Y2Cu3InGa4 (space group P-4m2), neutral indium-on-yttrium antisite, 30 atoms/cell by r²SCAN -> DOS within ~0.4 eV of EF 0.343 states/eV per atom
InGaPAs (space group Pmm2), (010) surface, 14.2 Å film by HSE06 -> IP 5.27 eV
MgTiN2 (11-20) (space group R-3m), thickness t = 10.5 Å by r²SCAN -> conduction band minimum below the vacuum level 3.33 eV
monoclinic AlNbO4 (001), thickness t = 18.5 Å by HSE06@PBE -> calculated bandgap energy 5.27 eV
Ti3Rh2Au (space group P4/mmm), titanium-site niobium (next to 8 Rh and 4 Ti), substituted fraction x = 1/12 by rev-vdW-DF2 (remark: doubtful) -> net μ_spin per cell 3.39 Bohr magnetons
Ir2CoZn (space group P4mm) by PBEsol -> magnetic moment per atom 0.25 μ_B/atom
TaNbV2O10 (space group P1) by HSE06 -> calculated largest energy gap near the Fermi level 3.344 eV, calculated gap between the highest occupied and lowest unoccupied levels 3.344 eV
In3S4 (space group I4_1/amd), indium-site titanium (4-fold site), substituted fraction x = 1/12 by r²SCAN -> lattice parameter a 7.768 Å, lattice parameter c 10.96 Å, doped-site bond distance d_avg, averaged over the 4 nearest neighbours 2.440 Å, lattice volume change on a per-atom basis -1.897 %
TiCo6Si5 (space group P2/m) by r²SCAN (remark: doubtful: it relaxed to a cell whose proportions differ from the given one's by over 8%) -> DOS within ~0.4 eV of EF 0.300 states/eV per atom, spin polarization around the Fermi energy 35.78 %, highest spin moment of any atom 1.040 Bohr magnetons
Y2RhSi3 (space group P6_3/mmc), yttrium-site zirconium (next to 12 Si), substituted fraction x = 1/8 by PBEsol -> DOS within ~0.4 eV of EF 0.305 states/eV per atom
MnFe2Ni3 (space group P4/mmm), Au substituting for Ni (site 4 of 4), 16.7% Au by PBEsol+DMFT -> long-time d-shell moment in the paramagnet (maximum over sites) 3.381 Bohr magnetons, max. instantaneous d moment 3.566 Bohr magnetons
Sc3Se2S (100) (space group Immm), thickness t = 5.6 Å by PBEsol -> DOS within ~0.2 eV of EF 0.583 states/eV per atom
TaPt (space group Pmma), Fe substituting for Pt, 1 in 16 by HSE06 (remark: doubtful: it includes the strain energy of another functional's geometry) -> substitution energy E_sub 2.64 eV
Sc2FeAl4Si2 (space group I4/mmm), neutral argon interstitial defect, 36-atom supercell, referenced to the pure elements by LDA (remark: doubtful: it includes the strain energy of another functional's geometry) -> E_form 5.34 eV
La2YLu3O9 (space group P3m1) by PBEsol -> heat of formation -3.49 eV/atom
SrO (space group P63/mmc), (10-11) surface, 9.0 Å film by HSE06 -> conduction band minimum below the vacuum level 2.32 eV [expt.: SrO (Fm-3m): electron affinity = 1 eV]
TiPdNi4 (space group F-43m), palladium-site gold, substituted fraction x = 1/4 by vdW-DF3-opt1 -> DOS within ~0.4 eV of EF 1.008 states/eV per atom
SrRh2As2 (100) (space group I4/mmm), thickness t = 8.1 Å by r²SCAN -> surface energy γ 0.90 J m-2
SbSI (space group C2/m), neutral antimony-on-iodine antisite, 36 atoms/cell by HSE06+D3(BJ) -> calculated largest energy gap near the Fermi level 1.348 eV, calculated gap between the highest occupied and lowest unoccupied levels 1.348 eV [expt.: undoped SbSI (phase not stated): optical gap = 1.92 eV (optical absorption)]
TiCoGeSi (space group Pmn2_1) by HSE06 -> calculated bandgap energy 0.00 eV
RbCd4P2As (space group R-3m), neutral hydrogen interstitial defect, 32-atom supercell, referenced to the pure elements by PBEsol -> E_form 0.62 eV
MgNiSi (space group P4/nmm), neutral Mg interstitial, 48-atom cell by r²SCAN (remark: doubtful: a label or description may not fit the structure that was computed) -> DOS within ~0.4 eV of EF 0.467 states/eV per atom
Sc5Co2Au (space group Fmmm), gold-site copper, substituted fraction x = 1/4 by HSE06 (remark: doubtful: this method may have relaxed the cell to another structure than the given one) -> DOS within ~0.4 eV of EF 0.673 states/eV per atom
CoIn8 (space group P-62m), (10-10) surface, 13.5 Å film by HISS -> vacuum work function 4.12 eV
TaNiP (space group Pnma), (100) surface, 12.1 Å film by PBEsol+DMFT -> long-time d-shell moment in the paramagnet (maximum over sites) 0.064 Bohr magnetons, max. instantaneous d moment 1.000 Bohr magnetons, quasiparticle mass enhancement 1.103
KMg4Sb3 (space group P4/mmm), neutral antimony vacancy defect (8-fold site), 32 atoms/cell by optB86b-vdW (remark: doubtful) -> net μ_spin per cell 0.469 Bohr magnetons, highest spin moment of any atom 0.006 Bohr magnetons
MnSe2O5 (001) (space group C2/c), thickness t = 10.2 Å by HSE06 -> highest spin moment of any atom 4.449 Bohr magnetons
Pb2Cd2SnSe5 (space group R-3m) by r²SCAN -> heat of formation -0.61 eV/atom
WPtNi2 (100) (space group I-4m2), thickness t = 5.5 Å by HSE06 (remark: doubtful: it includes the strain energy of another functional's geometry) -> surface energy γ 2.93 J m-2
Ti3Pt2NiSi3 (space group Imm2), (010) surface, 12.2 Å film by BEEF-vdW -> conduction band minimum below the vacuum level 4.28 eV
Sc3AsS2 (space group C2/m) by HSE06 -> bulk modulus B 102 GPa
ScAl2Si (100) (space group I-4m2), thickness t = 5.8 Å by HSE06 (remark: doubtful: it includes the strain energy of another functional's geometry) -> surface energy γ 1.31 J m-2